## α-cristobalite SiO₂(101) surface with 4.9 single silanol groups per nm², band of the Si-O stretch of OH bonded to Si (3 modes per cell) at the reacting site after the step O-HfCl3* + MeNH2 → O-HfCl2(NHMe)* + HCl (earlier: HfCl4 binds at O-H and loses Cl as HCl), simulation cell of 1.6 nm²
PBEsol results
remark: not checked against measurements; another conformer than in r2SCAN+rVV10; the product may have lower forms; rough, from few k-points
infrared intensity (per cell, summed over both in-plane directions): 280 km/mol

## Eu-substituted polar orthorhombic HfO₂ with Eu on 12.5% of cation sites and 3.12% of the O sites vacant to compensate it, stress-free, one Hf₂₈Eu₄O₆₂ SQS, homogeneous ferroelectric reversal, oxygen shifting across the cation planes via the Pbcm phase
HSE06 on r2SCAN+rVV10 geometries results
remark: 4f levels left out
theoretical band gap (at the transition state): 4.83 eV

## an intermediate of the gas-phase insertion WF6 + GeH2 → W(GeH2F)F5, singlet, with both the old and the new bonds
ωB97X-D3(BJ) results
entropy at 298 K and 1 bar relative to the separated reactants: -137.5 J/(mol K)
total Hirshfeld charge on the first reactant's atoms: -0.30 e

## hydroxylated m-HfO₂(-111) slab with 2.3 singly coordinated and 2.3 bridge-bonded OH groups per nm² of surface, intact adsorbed SiI4, adsorbed at an areal density of 0.76/nm²
r2SCAN on r2SCAN+rVV10 geometries results
remark: partly dissociated, with a bond stretched by over 18%; at best metastable, as a reacted form is lower
shift of the vacuum level by the adsorbate (relative to the adsorbate-free surface): 0.44 eV

## cubic Cu (space group Fm-3m), unsupported (111) film with a thickness of 1.24 nm, made, thickness: 6 atomic layers, adsorbate: Cl (ordered, top side only), coverage: 9 atoms/nm²
PBEsol on rescaled r2SCAN geometries results
remark: not checked against measurements; the adsorbed atoms are so close that they probably repel and overlap
adsorption energy per Cl atom (against ½ Cl2, negative if bound, without zero-point energy): -0.96 eV

## amorphous ternary oxide containing indium and gallium in a mole ratio of 1 to 5, Ga atom (bonded to 4 O; 3.98 Å from the defect) at an O vacancy holding one H (charge -1; as H on metal; the missing O was bonded to 1 In and 2 Ga; nearest metals Ga at 1.6 Å, In at 1.7 Å, Ga at 2.2 Å, Ga at 3.3 Å and In at 3.4 Å)
HSE06 on r2SCAN geometries results
remark: such values missed their lab check; a learned potential made the glass; metals trap two of the electrons, and in HSE06 such forms are almost never as stable as charge +1; includes a lasting rearrangement of the glass
quadrupole coupling C_Q of ⁷¹Ga: -17.0 MHz

## Si₄O₅N₂/Si(001), O atom (bonded to 2 Si at 1.59 to 1.66 Å with an angle of 149°; 2.7 Å from the defect's centre; 0.7 Å into the amorphous Si4O5N2 from the interface) at a regular Si-Si bond with added F (charge -1; 1.0 Å into the Si from the interface) in a stack
HSE06 ΔSCF results
remark: atoms' shifts narrowly missed their lab check; one small model of the interface; atoms move off their sites; a bond of the stack has broken
core-level O 1s binding-energy shift (relative to the same atom without the defect): -0.96 eV

## the reaction Ru(chd)(CO)3* → Ru(cyclo[CH2CHCHCHCHCH])(CO)3* + H* on Al-terminated RuAl(100) precovered with 14.9 Al per nm², 1.61 nm² cell, chd: 1,3-cyclohexadiene
r2SCAN+rVV10//rev-vdW-DF2 results
remark: the same calculation in rev-vdW-DF2 missed its lab check on clean surfaces' barriers; the layer is metastable
energy of the transition state relative to the gas-phase reactant: 0.49 eV

## initially bare monoclinic WO3(001), after adsorbing 1.8 HBr per nm², 1.08 nm² cell
r2SCAN+rVV10 results
mean Bader charge before the modification (surface O bonded to 2 H of the added atoms): -0.79 e
mean Bader charge after the modification (surface O bonded to 2 H of the added atoms): -1.22 e

## elementary step CH₃CH(CH₃)OH* → CH₃CH(CH₃)O* + H* on Ru(0001) precovered with 1.9 cyclopentadienyl groups per nm², A = 1.59 nm²
harmonic transition-state theory on r2SCAN+rVV10//rev-vdW-DF2 results
remark: the same calculation in rev-vdW-DF2 missed its lab check on clean surfaces' barriers; any barrier to entering the layer is left out; may be too fast, as any rise to the separated fragments isn't counted
log10 of the reaction probability per collision from the gas (300 °C, if the layer doesn't block it): -0.3

## gaseous TaCl3(OtBu), name: (tert-butoxo)trichlorotantalum
binary-encounter-Bethe (BEB) theory on G0W0 levels//ωB97X-D3(BJ) results
remark: not checked against measurements
total electron-impact ionization cross section at 50 eV: 26.4 Å²
total electron-impact ionization cross section at 70 eV: 27.9 Å²
total electron-impact ionization cross section at 100 eV: 27.0 Å²
total electron-impact ionization cross section at 200 eV: 21.2 Å²
total electron-impact ionization cross section at 500 eV: 12.4 Å²
total electron-impact ionization cross section at 1000 eV: 7.48 Å²

## ZnO:Mn (P6₃mc) with [Mn] = 5.9×10²⁰ cm⁻³ (1.39% of Zn sites), periodically repeated neutral dopants, lattice constants fixed at the undoped r2SCAN values, no SOC
r2SCAN results
remark: not checked against measurements
magnetic moment per dopant: 5 μB
magnetic moment on Mn: 4.43 μB
magnetic moment on Mn's neighbors: 0.19 μB

## corundum (Al₂O₃), Y–Ca complex (Y_Al–Ca_Al), charge 0, spin 1/2, about C1 symmetry, nucleus: Al with 6 O at 1.81 to 1.98 Å, 1.96 Å from the atom with the most spin
r2SCAN on HSE06 geometries results
remark: the sign means little, as η is near 1
quadrupole coupling eQVzz/h of ²⁷Al: 3.52 MHz

## AlN(0001), with NH2 on three in four of the top Al atoms and NH3 on the rest, Al atom (bonded to 3 C, and to N of the surface) of intact adsorbed AlEt3, coverage 1.00 per nm²
r2SCAN ΔSCF on r2SCAN+rVV10 geometries results
remark: not checked against measurements; the slab has an unscreened polarization field
core-level Al 2p3/2 binding-energy shift (relative to Al bonded to 3 C in gaseous AlEt3): -2.78 eV
initial-state part of the Al 2p3/2 shift (relative to Al bonded to 3 C in gaseous AlEt3): -1.51 eV
final-state (screening) part of the Al 2p3/2 shift (relative to Al bonded to 3 C in gaseous AlEt3): -1.27 eV

## reaction Al(N(CH₃)₂)2(Cp)* → Al(N(CH₃)₂)2* + (Cp)* on Al-terminated Ni₂Al₃(10-11)
RPBE//rev-vdW-DF2 results
remark: an adsorbate's ring lies on the surface, and has nearly left its metal
activation barrier from the adsorbed reactant: 0.59 eV

## Ge-O hydrolysis step in acidic wet etching of GeO₂ (modeled by the Ge(OH)₃-OGe(OH)₃ cluster) with aqueous H₃O⁺, 1 M etchant, no further explicit water, associative path
ωB97M-V/SMD//B3LYP-D4 results
remark: this method missed its lab check; with so few waters the separated reactants lie too high, so the etchant seems too reactive
Gibbs energy of the reactant complex relative to the separated reactants (25 °C): -20.0 kJ/mol
Gibbs energy of the first transition state relative to the separated reactants (Ge-O forms and H transfer, 25 °C): 36.6 kJ/mol
Gibbs energy of the intermediate relative to the separated reactants (adduct, 25 °C): -4.3 kJ/mol
Gibbs energy of the second transition state relative to the separated reactants (Ge-O breaks, 25 °C): 30.7 kJ/mol
Gibbs energy of the product complex relative to the separated reactants (25 °C): 9.8 kJ/mol

## Rh(MeCp)(chd) adsorbed on Rh(111) precovered with 5.7 NH per nm², 1.57 nm² cell, chd: 1,3-cyclohexadiene
optB88-vdW//rev-vdW-DF2 results
remark: the same calculation in rev-vdW-DF2 missed its lab check on clean surfaces
adsorption energy (negative if bound): -1.03 eV

## non-crystalline In–Ga–Zn oxide with [In]:[Ga]:[Zn] = 2:3:1, O atom (bonded to 3 In and 1 Zn; 3.14 Å from the defect) at an O vacancy (charge +2; the missing O was bonded to 2 In and 2 Ga; nearest metals Ga at 2.4 Å, In at 2.5 Å, Ga at 2.6 Å, In at 2.9 Å and In at 3.6 Å)
HSE06 on r2SCAN geometries results
remark: such values missed their lab check; a learned potential made the glass
quadrupole coupling C_Q of ¹⁷O: -2.87 MHz

## cubic MgO (space group Fm-3m), Hg substitutional on Mg, spin magnetic moments of 0 and 1 μB in charge states 0 and -1, respectively
HSE06 results
remark: such energies were too low in their lab check
vertical photoionization energy (electron release from charge -1): 2.15 eV
vertical emission energy if radiative (hole capture at charge -1): 4.39 eV

## individual W atom on an uncovered TaC(100) substrate
transition-state theory on RPBE with r2SCAN+rVV10's prefactor results
remark: the same calculation in r2SCAN+rVV10 missed its lab check on barriers
rate per path of hopping in the easiest direction (25 °C): 230000 s⁻¹
rate per path of hopping in the easiest direction (100 °C): 6.8e+06 s⁻¹
rate per path of hopping in the easiest direction (250 °C): 3.3e+08 s⁻¹
rate per path of hopping in the easiest direction (400 °C): 2.9e+09 s⁻¹

## ZnInGaO4 (space group R3m), Sb on Zn's site, ordered model, charge +3
HSE06 (partly with r2SCAN force constants) + T-matrix results
remark: not checked against measurements; the defect's scattering is probably a little low; a charged defect's resonance can depend on the cell's size; the real, disordered material conducts heat much less well
lowest resonant phonon-scattering frequency (sharp or broad, from the scattering phase shifts): 2.4 THz

## cubic Al₃InAs₄ (space group P-43m), Cr interstitial defect, chemically ordered alloy
DD-RSH-CAM results
remark: a lower state may be missing; this method missed its lab check
lowest stable charge: 0.00 e

## reaction MoBr₄* + Si* → MoBr₃* + SiBr* on Si-terminated Mo₃Si(110) precovered with 17.7 Si per nm², A = 1.35 nm²
rev-vdW-DF2 results
remark: this method puts whole depositions too far uphill; the surface itself rearranges; an adsorbed state may be short-lived; the search may have missed a lower arrangement of the layer
reaction energy (each species adsorbed separately): -1.27 eV

## tetragonal WSi₂ (space group I4/mmm), unsupported (110) film with a thickness of 1.14 nm, made, thickness: 5 atomic layers, adsorbate: O (ordered, top side only), coverage: 5.6 atoms/nm²
r2SCAN results
height of O above the film's highest atom: 1.12 Å
shortest distance from adsorbed O to Si: 1.84 Å
shortest distance from adsorbed O to W: 2.12 Å

## reaction PtF6(g) + 3 Zn(C2H5)2(g) → Pt(s) + 3 Zn(g) + 6 C2H4(g) + 6 HF(g)
ωB97M(2) with measured sublimation enthalpies results
remark: the same calculation in ωB97M-V missed its lab check
reaction enthalpy at 298 K: -4.39 eV

## near-interface Si vacancy at pseudomorphic Ge on Si(001), 3.4 Å into the Si from interface 1, at a site bonded to 4 Si, Fermi level at the VBM of Ge, against Si
HISS results
remark: one site in one model; a nearby site is lower; a lower state of another sort isn't counted; the defect moves or rebonds away from this site; not checked against measurements
formation energy (charge -1): 4.66 eV

## rutile SnO₂, Zn–N complex (Zn_Sn–N_O), charge -2, spin 1/2, about C2v symmetry, nucleus: Sn with 6 O at 2.02 to 2.07 Å, 4.72 Å from the atom with the most spin
PBEsol on HSE06 geometries results
remark: the isotropic part lacks core polarization
isotropic ¹¹⁹Sn hyperfine coupling a: 71.7 MHz
axial ¹¹⁹Sn hyperfine coupling b (A∥ = a + 2b): 0.85 MHz

## gaseous SeCl(NH2), name: amidochloroselenium
binary-encounter-Bethe (BEB) theory on Hartree-Fock orbitals with an ωB97M-V threshold results
remark: this method missed its lab check
peak total electron-impact ionization cross section: 9.64 Å²

## cubic HfN (space group Fm-3m), fully relaxed (111)[11-2] shear deformation
r2SCAN results
remark: past the first instability in r2SCAN
distance between the Hf-N neighbours that the load stretches most (at 28% shear strain): 2.459 Å
distance between the Hf-N neighbours that the load stretches most (at 31.5% shear strain): 2.494 Å
distance between the Hf-N neighbours that the load stretches most (at 35% shear strain): 2.531 Å
distance between the Hf-N neighbours that the load stretches most (at 38.5% shear strain): 2.573 Å
distance between the Hf-N neighbours that the load stretches most (at 42% shear strain): 2.617 Å
distance between the Hf-N neighbours that the load stretches most (at 45.5% shear strain): 2.665 Å

## fluorinated monoclinic ZrO₂(-111) surface at a F coverage of 18.0 nm⁻², ligand transfer F* + SiCl4 → Cl* + SiFCl3, which hands Cl to a top Zr atom (originally bonded to 5 F and 3 O; already with 2 Cl in place of as many F), cell area 1.33 nm²
ωB97M-V//r2SCAN+rVV10 results
remark: not checked against measurements; the starting surface has a lower form; the surface is metastable, as it has a lower form
adsorption energy before reaction (negative if bound): -0.54 eV
reaction energy (from the separated reactants to the separated products): 0.25 eV
reaction energy (from the separated reactants to the adsorbed products, before desorption): -0.15 eV
desorption energy of the gaseous product: 0.40 eV

## gas-phase dissociative ionization e⁻ + HfCl2(OiPr) → HfCl2 + OiPr⁺ (rearranged) + 2 e⁻
CCSD(T)//ωB97X-D3(BJ) results
remark: not checked against measurements; spin-contaminated
thermochemical threshold energy at 0 K: 11.05 eV

## hexagonal SiC (space group P6₃mc), cleavage along the (0001) plane, polytype: 6H, atomic plane spacing at cut: 1.89 Å, terminations: Si on one face, C on the other
r2SCAN results
rigid separation energy (at a rigid opening of 1.05 Å): 4.971 J/m²
rigid separation energy (at a rigid opening of 1.4 Å): 6.240 J/m²
rigid separation energy (at a rigid opening of 1.9 Å): 6.991 J/m²
rigid separation energy (at a rigid opening of 2.6 Å): 7.334 J/m²
rigid separation energy (at a rigid opening of 3.6 Å): 7.456 J/m²